First-principles data

compound; symmetry; functional; remark; result
In2SrP2; P6_3/mmc; HSE06 + spin-orbit coupling; -; "thermopower of the undoped material at 600 K assuming DOS-proportional scattering -608 uV/K; thermopower of the undoped material at 900 K assuming DOS-proportional scattering -209 uV/K"
In3Cs2; I4/mmm; r2SCAN + spin-orbit coupling; The undoped crystal's own electrons and holes change the coefficient by 10 μV/K or more up to 10²⁰ per cm³ at 300 K, up to 10²⁰ at 600 K and up to 10²⁰ at 900 K, and the second set's often at heavier doping and lower temperature too. Those values, of which some even have their sign reversed, hang on the gap, and on giving electrons and holes the same relaxation time. r2SCAN can close a real gap. HSE06 gives these bands a gap of 0.16 eV; "thermopower of the undoped material at 300 K assuming DOS-proportional scattering -101 uV/K; thermopower of the undoped material at 600 K assuming DOS-proportional scattering -78 uV/K; thermopower of the undoped material at 900 K assuming DOS-proportional scattering -65 uV/K"
HfAg2Ba2Se5; C2/m; HSE06 + spin-orbit coupling; -; "thermopower of the undoped material at 600 K assuming DOS-proportional scattering 198 uV/K; thermopower of the undoped material at 900 K assuming DOS-proportional scattering 49 uV/K"
GeO; Pmn2_1; r2SCAN + spin-orbit coupling; -; "thermopower of the undoped material at 600 K assuming DOS-proportional scattering 194 uV/K; thermopower of the undoped material at 900 K assuming DOS-proportional scattering 128 uV/K"
NbO2I; Pnma; HSE06 + spin-orbit coupling; -; thermopower of the undoped material at 900 K assuming DOS-proportional scattering -438 uV/K
Ag2BaSiTe3S; Cm; r2SCAN + spin-orbit coupling; The undoped crystal's own electrons and holes change the coefficient by 10 μV/K or more up to 10¹⁸ per cm³ at 900 K, and the second set's often at heavier doping and lower temperature too. Those values hang on the gap, and on giving electrons and holes the same relaxation time. r2SCAN usually makes a gap too narrow. HSE06 gives these bands a gap of 1.28 eV; "thermopower of the undoped material at 600 K assuming DOS-proportional scattering 111 uV/K; thermopower of the undoped material at 900 K assuming DOS-proportional scattering 78 uV/K"
SnAg2BaSe2S2; C2; r2SCAN + spin-orbit coupling; The undoped crystal's own electrons and holes change the coefficient by 10 μV/K or more up to 10¹⁸ per cm³ at 900 K, and the second set's often at heavier doping and lower temperature too. Those values hang on the gap, and on giving electrons and holes the same relaxation time. r2SCAN usually makes a gap too narrow. HSE06 gives these bands a gap of 1.14 eV; "thermopower of the undoped material at 300 K assuming DOS-proportional scattering -505 uV/K; thermopower of the undoped material at 600 K assuming DOS-proportional scattering -262 uV/K; thermopower of the undoped material at 900 K assuming DOS-proportional scattering -153 uV/K"
AuSrBaP; F-43m; HSE06 + spin-orbit coupling; -; "thermopower of the undoped material at 600 K assuming DOS-proportional scattering -510 uV/K; thermopower of the undoped material at 900 K assuming DOS-proportional scattering -364 uV/K"
perovskite RhLaO3; -; r2SCAN + spin-orbit coupling; The undoped crystal's own electrons and holes change the coefficient by 10 μV/K or more up to 10¹⁸ per cm³ at 600 K and up to 10¹⁹ at 900 K, and the second set's often at heavier doping and lower temperature too. Those values, of which some even have their sign reversed, hang on the gap, and on giving electrons and holes the same relaxation time. r2SCAN usually makes a gap too narrow. HSE06 gives these bands a gap of 2.12 eV; "thermopower of the undoped material at 600 K assuming DOS-proportional scattering 149 uV/K; thermopower of the undoped material at 900 K assuming DOS-proportional scattering -75 uV/K"
NaMgAs; P4/nmm; HSE06 + spin-orbit coupling; -; thermopower of the undoped material at 900 K assuming DOS-proportional scattering -923 uV/K
RuNiTi2Sb2; I-42d; r2SCAN + spin-orbit coupling; The undoped crystal's own electrons and holes change the coefficient by 10 μV/K or more up to 10¹⁹ per cm³ at 600 K and up to 10²⁰ at 900 K, and the second set's often at heavier doping and lower temperature too. Those values, of which some even have their sign reversed, hang on the gap, and on giving electrons and holes the same relaxation time. HSE06 gives these bands a gap of 0.75 eV; "thermopower of the undoped material at 300 K assuming DOS-proportional scattering 375 uV/K; thermopower of the undoped material at 600 K assuming DOS-proportional scattering 82 uV/K; thermopower of the undoped material at 900 K assuming DOS-proportional scattering -32 uV/K"
full-Heusler BiPd2Y; -; r2SCAN + spin-orbit coupling; The undoped crystal's own electrons and holes change the coefficient by 10 μV/K or more up to 10²¹ per cm³ at 300 K, up to 10²¹ at 600 K and up to 10²¹ at 900 K, and the second set's often at heavier doping and lower temperature too. Those values hang on the overlap, and on giving electrons and holes the same relaxation time. HSE06 gives these bands no gap; "thermopower of the undoped material at 300 K assuming DOS-proportional scattering -2 uV/K; thermopower of the undoped material at 600 K assuming DOS-proportional scattering -2 uV/K; thermopower of the undoped material at 900 K assuming DOS-proportional scattering -6 uV/K"
Ga2Te5; I4/m; HSE06 + spin-orbit coupling; -; thermopower of the undoped material at 900 K assuming DOS-proportional scattering -614 uV/K
SnPdS3; C2/m; r2SCAN + spin-orbit coupling; The undoped crystal's own electrons and holes change the coefficient by 10 μV/K or more up to 10¹⁸ per cm³ at 900 K, and the second set's often at heavier doping and lower temperature too. Those values hang on the gap, and on giving electrons and holes the same relaxation time. r2SCAN usually makes a gap too narrow. HSE06 gives these bands a gap of 1.97 eV; "thermopower of the undoped material at 600 K assuming DOS-proportional scattering -714 uV/K; thermopower of the undoped material at 900 K assuming DOS-proportional scattering -492 uV/K"
Cu2SiO3; Cmc2_1; r2SCAN + spin-orbit coupling; -; thermopower of the undoped material at 900 K assuming DOS-proportional scattering -915 uV/K
AgYSrSe3; Cmcm; r2SCAN + spin-orbit coupling; -; thermopower of the undoped material at 900 K assuming DOS-proportional scattering -239 uV/K
PbAgNd; P6_3mc; HSE; -; "thermopower of the undoped material at 300 K assuming DOS-proportional scattering 22 uV/K; thermopower of the undoped material at 600 K assuming DOS-proportional scattering 53 uV/K; thermopower of the undoped material at 900 K assuming DOS-proportional scattering 54 uV/K"
Be2MgAs2; P-3m1; HSE06 + spin-orbit coupling; -; "thermopower of the undoped material at 600 K assuming DOS-proportional scattering -266 uV/K; thermopower of the undoped material at 900 K assuming DOS-proportional scattering -272 uV/K"
Ga5AgSe4S4; P-42m; HSE06 + spin-orbit coupling; -; thermopower of the undoped material at 900 K assuming DOS-proportional scattering -800 uV/K
MgBi2Te4; R-3m; HSE06 + spin-orbit coupling; -; "thermopower of the undoped material at 300 K assuming DOS-proportional scattering -194 uV/K; thermopower of the undoped material at 600 K assuming DOS-proportional scattering -136 uV/K; thermopower of the undoped material at 900 K assuming DOS-proportional scattering -100 uV/K"
CsMo3S3; P63/m; HSE06 + spin-orbit coupling; -; "thermopower of the undoped material at 300 K assuming DOS-proportional scattering -1 uV/K; thermopower of the undoped material at 600 K assuming DOS-proportional scattering -4 uV/K; thermopower of the undoped material at 900 K assuming DOS-proportional scattering -5 uV/K"
kesterite SnMgCu2Se4; -; HSE06 + spin-orbit coupling; -; "thermopower of the undoped material at 600 K assuming DOS-proportional scattering -764 uV/K; thermopower of the undoped material at 900 K assuming DOS-proportional scattering -500 uV/K"
AlInCu2SeS3; P1; r2SCAN + spin-orbit coupling; The undoped crystal's own electrons and holes change the coefficient by 10 μV/K or more up to 10¹⁸ per cm³ at 900 K, and the second set's often at heavier doping and lower temperature too. Those values hang on the gap, and on giving electrons and holes the same relaxation time. r2SCAN usually makes a gap too narrow. HSE06 gives these bands a gap of 1.87 eV; "thermopower of the undoped material at 600 K assuming DOS-proportional scattering -836 uV/K; thermopower of the undoped material at 900 K assuming DOS-proportional scattering -538 uV/K"
Cu3TaTe2Se2; Cmm2; HSE06 + spin-orbit coupling; -; thermopower of the undoped material at 900 K assuming DOS-proportional scattering 912 uV/K